DFT-PBE gives a neutral nitrogen interstitial defect in NbSi2 (P3212) (27-atom cell, Nb-rich) a defect formation energy of 1.7 eV.

DFT-PBEsol gives a (001)-oriented ordered Sc0.5Al0.5N surface (I41/amd) (6.3 Å film) an ionization potential of 3.8 eV.